Simulation summary

| compound | space group | case | theory | result |
|---|---|---|---|---|
| C49 hafnium digermanide | - | strained +1.5% in shear between [010] and [001] | GGA-PBEsol | density of electronic states g(E) within roughly 0.2 eV on either side of the Fermi level 0.259 states/eV per atom; energy relative to the unstrained structure 0.866 meV atom⁻¹; τ 1.085 GPa |
| MgCd3ZnTe5 | No. 8 | - | r2SCAN meta-GGA | mean atomic volume 33.5 Å3/atom |